Crystal  Case  Method  Remark  E_seg vs. substitutional solute in bulk Cu (E_seg < 0: segregation favored) [eV]
P at the Σ17 (410) symmetric tilt grain boundary ([001] tilt axis) in fcc Cu  Cu substitutional site, 2.2 Å off the boundary plane, 1 solute/0.79 nm²  r2SCAN meta-GGA  this method missed its lab check  -0.32